Compound & System & Theory & Remark & Result \\
\hline
Zr$_{2}$Al$_{2}$O$_{7}$ glass & reaction Zr-O + NH3 → Zr-NH2 + H-O of one molecule with one Zr-O bond, at a typical 2.17 Å Zr–O bond (attacked Zr with CN = 8 to O, leaving O bound to 1 Al + 2 Zr, angles 97° and 112° to the bond), at the saddle point & r2SCAN+rVV10 & a learned potential made the glass; other bonds change too; the attacked bond doesn't fully break & QTAIM charge of the attacked Zr center 2.63 e; partial charge (Bader) on the leaving O -1.42 e; QTAIM charge of the molecule's N atom -1.46 e; Bader charge of the transferred hydrogen 0.61 e \\
ZrO$_{2}$ glass & reaction Zr-O + CH3OH → Zr-OCH3 + H-O of one molecule with one Zr-O bond, product of attack on Zr with 7 O ligands, at one bond of length 2.01 Å selected for a low TS, leaving O attached to 2 Zr at 150° relative to the bond & r2SCAN+rVV10 & a learned potential made the glass; other bonds change too; the molecule falls apart with no barrier & QTAIM charge of the attacked Zr center 2.66 e; partial charge (Bader) on the leaving O -1.32 e; QTAIM charge of the molecule's O atom -1.25 e; Bader charge of the transferred hydrogen 0.61 e \\